DFT results

- CsYCdF6 (space group Imma, No. 74): r2SCAN shifted to the HSE06 gap refractive index at 589 nm for light polarized along a 1.44, refractive index for 589 nm light polarised parallel to the b-axis 1.43, n (E ∥ c, λ = 589 nm) 1.44
- Ba2ScAlTe5 (space group Cmc21, No. 36): r2SCAN+rVV10 formation enthalpy -1.52 eV per atom
- AuRhF5 (space group C2/c): r2SCAN shifted to the HSE06 gap calculated onset–gap separation (E_onset − E_gap) 0.19 eV, optical absorption edge at 10 μm⁻¹ (direct transitions only) 2.30 eV, α_direct at λ = 589 nm 0.00 per μm, ideal solar cell efficiency for a 0.5 μm thick absorber with direct absorption only 17.0 %
- TiP4O12 (space group C2/c, No. 15): r2SCAN splitting of the top two valence bands 0.00 eV
- Na2CeS3 (space group C2/m, No. 12): r2SCAN mean Bader effective charge QB of Na 0.87 e, mean Bader effective charge QB of Ce 1.97 e, mean Bader effective charge QB of S -1.23 e
- K2Ca3Si3O10 (space group C2/c, No. 15): r2SCAN average Bader volume per K atom 17.1 Å^3, average Bader volume per Ca atom 12.0 Å^3, average Bader volume per Si atom 2.8 Å^3, average Bader volume per O atom 15.9 Å^3
- La4Bi2SbSe (space group P2/m): r2SCAN+rVV10 (ρλ)_max (worst transport axis) 34.1 ×10⁻¹⁶ Ω m²
- VS2 (space group Fmm2): r2SCAN+rVV10 valence-band density-of-states effective mass 1.3 m_0, effective valence band density of states (300 K) 3.9e+19 per cm³, E(VB) − E(VB−1) in the spin channel of the valence-band maximum 0.82 eV
- ZrNi2Si2 (space group I4/mmm, No. 139): r2SCAN reflectance at 450 nm 41 %, reflectance at 550 nm 43 %, reflectance at 633 nm 45 %, reflectance at 650 nm 45 %
- CrRuRh2 (space group I4/mmm, No. 139): r2SCAN shortest Cr–Ru bond length 2.67 angstrom, NN Rh–Rh separation 2.67 angstrom
- Hf4NbZn3 (space group P4/mmm, No. 123): r2SCAN N(EF) with SOC 0.79 per eV per atom, cohesive energy with SOC 4.52 eV per atom
- Ca2PaS4 (space group Pbam, No. 55): r2SCAN Pa spin moment magnitude (with SOC) 0.84 Bohr magnetons
- TlSeO4 (space group R-3, No. 148): r2SCAN Tl 6s orbital occupancy per atom 1.3, normalized first moment of the occupied Tl 6s projected density of states about the VBM -2.74 eV, Tl 6p orbital occupancy per atom 0.6, normalized first moment of the occupied Tl 6p projected density of states about the VBM -3.60 eV, Se 4p orbital occupancy per atom 1.4, normalized first moment of the occupied Se 4p projected density of states about the VBM -5.38 eV
- TiMoP (space group P-62m, No. 189): r2SCAN magnitude of e²qQ/h at the Mo site 2.03 MHz, highest nuclear quadrupole resonance frequency of molybdenum 0.606 MHz
- Sr2Ir12Si7 (space group P-6, No. 174): r2SCAN mean Bader effective charge QB of Sr 1.36 e, mean Bader effective charge QB of Ir -1.01 e, mean Bader effective charge QB of Si 1.35 e
- AgInAl4Se8 (space group C2, No. 5): r2SCAN+rVV10 hole effective mass at 19° from the normal to the bc plane 1.9 m_0, hole effective mass along b 3.8 m_0, effective hole mass along a direction tilted 19° from the c axis 3.9 m_0
- Rh2PdAl3 (space group P4/mmm, No. 123): r2SCAN atomic volume 13.6 A^3/atom
- C4H8ClNO2S (space group P21/c): r2SCAN+rVV10 shifted to the HSE06 gap refractive index in the long-wavelength limit 1.75, optical dielectric constant 3.05, refractive index n (λ = 589 nm) 1.79, Δn(λ → ∞) 0.218, refractive-index anisotropy at 589 nm 0.253, νd 26
- Y5Sb3 (space group P63/mcm, No. 193), 121Sb Mössbauer effect: r2SCAN+rVV10 Sb Mössbauer shift δ (w.r.t. InSb) 1.68 mm/s, nuclear quadrupole coupling constant of antimony -2.93 mm/s, Vzz(Sb) 6.68 ×10²¹ V/m², asymmetry parameter η of the Sb EFG tensor 0.18
- C9H13N3O (space group P-1, No. 2): r2SCAN+rVV10 shifted to the HSE06 gap optical absorption edge at 1 μm⁻¹ (direct transitions only) 4.18 eV, calculated onset–gap separation (E_onset − E_gap) 0.01 eV, optical absorption edge at 10 μm⁻¹ (direct transitions only) 4.41 eV, α_direct at λ = 589 nm 0.00 per μm, ideal solar cell efficiency for a 0.5 μm thick absorber with direct absorption only 0.0 %
- Ca3Pt4Zn7 (space group C2/m): r2SCAN atomic volume 18.1 A^3/atom
- NbMn6Ge6 (space group P6/mmm, No. 191): r2SCAN shortest Mn–Ge bond length 2.51 angstrom, shortest Nb–Ge bond length 2.66 angstrom
- BaAg6In4 (space group P-6, No. 174): r2SCAN Vzz(Ba) -1.01 ×10²¹ V/m², asymmetry parameter η of the Ba EFG tensor 0.00, magnitude of e²qQ/h at the Ba site 5.74 MHz, highest nuclear quadrupole resonance frequency of barium 2.87 MHz
- Ta2V3B2 (space group C2/m, No. 12): r2SCAN Ta 5d PDOS at EF (states/eV/Ta atom) 0.57, V 3d PDOS at EF (states/eV/V atom) 0.97, B 2p PDOS at EF (states/eV/B atom) 0.090
- Ag2HgGeS4 (space group I-42m, No. 121): r2SCAN splitting of the top two valence bands 0.00 eV
- Rh9IrZn2 (space group P4/mmm, No. 123): r2SCAN shortest Rh–Ir bond length 2.67 angstrom, NN Rh–Rh separation 2.67 angstrom, shortest Rh–Zn bond length 2.67 angstrom
- Rb2BiUTe4 (space group P2/m, No. 10): HSE06 calculated E_gap 1.20 eV
- Sc5NbGa6 (space group C2/m, No. 12): r2SCAN average Bader volume per Sc atom 12.1 Å^3, average Bader volume per Nb atom 18.7 Å^3, average Bader volume per Ga atom 22.9 Å^3
- C10H6CoN6NaO8 (space group P-1, No. 2): r2SCAN+rVV10 shortest C–H bond length 1.08 angstrom, shortest O–N bond length 1.22 angstrom, shortest C–O bond length 1.23 angstrom, shortest C–N bond length 1.33 angstrom, shortest Co–O bond length 1.88 angstrom, shortest Na–O bond length 2.33 angstrom
- C14H13NO4S (space group P-1, No. 2): r2SCAN+rVV10 atomic volume 9.5 A^3/atom
- Ba3In2Ga2 (space group C2/m): r2SCAN unscreened Drude plasma frequency ħω_p 2.41 eV, minimum unscreened plasma energy over polarizations 1.19 eV, energy of the lowest plasmon mode 9.65 eV, solar absorptance at zero transmittance 51 %, daylight transmittance of a 10 nm film 33 %, hyperbolic window width 0.00 eV
- YbSi2 (space group P6/mmm): r2SCAN mean Bader effective charge QB of Yb 1.35 e, mean Bader effective charge QB of Si -0.68 e